Simulation summary

Compound & Space group & System & Theory & Remark & Result \\
\hline
(0 0 1)-oriented SrMg4Ag2 surface & #136 & 4.6 Å film & r²SCAN & doubtful & work function φ 3.41 eV \\
HfNbTi2O8 & #25 & neutral O vacancy (V(O)) (site 6 of 8), 24-atom cell & r²SCAN & - & D(E) averaged from about 0.4 eV below to about 0.4 eV above E_F 0.403 states/eV per atom \\
TaAu4 & #139 & Nb atom occupying a Ta lattice site (Nb(Ta)), 1 in 5 & MS1 & doubtful: it includes the strain energy of another functional's geometry & substitutional energy -0.23 eV \\
CaZnGa3 & - & (100)-oriented film, about 8 Å thick, with Sr for the outermost Ca & HSE & - & work function φ 3.78 eV \\
NbMoS2Se2 & #44 & neutral Se vacancy (V(Se)) (next to 3 Mo), 24-atom cell, from the pure elements & HSE & doubtful: it includes the strain energy of another functional's geometry & defect formation energy 3.25 eV \\
La2Pt3NiIn2 & #156 & neutral Ni on the Pt site (Ni(Pt)) (next to 3 In, 4 La, 1 Ni and 3 Pt), 32-atom cell & r²SCAN & - & D(E) averaged from about 0.4 eV below to about 0.4 eV above E_F 0.515 states/eV per atom \\
ZnTiNb2O8 & P2 & neutral O vacancy (site 2 of 4), 24-atom cell & mBEEF & - & total spin magnetic moment of the cell 2 Bohr magnetons; highest spin moment of any atom 0.719 Bohr magnetons \\
rutile GeO2 & #136 & vanadium atom occupying a Ge lattice site, 1 in 8 & HSE & doubtful: it includes the strain energy of another functional's geometry & substitutional energy -2.65 eV \\
(11-20)-oriented YScCSe surface & #186 & 5.4 Å film & HSE & - & computed lowest direct band-gap energy E_dir 1.082 eV \\
TiS2I2 & - & Hf substituting for Ti in a sheet, 1 in 8 & LDA & - & CBM depth below vacuum 5.29 eV \\
(0 1 0)-oriented Pd6ZnIn5 surface & #12 & 20.5 Å film & MACE-MPA-0 (machine-learned potential) & - & E_surf 0.64 J/m^2 \\
(0001)-oriented Rh2Pt surface & #164 & 6.6 Å film & HSE & doubtful: it includes the strain energy of another functional's geometry & E_surf 2.57 J/m^2 \\